DFT results

r2SCAN+rVV10 run on In₇GaP₈ [F-43m], face: (1 0 0), rich: In finished: E_surf of the energetically preferred (100) termination in the In-rich limit = 0.85 J/m²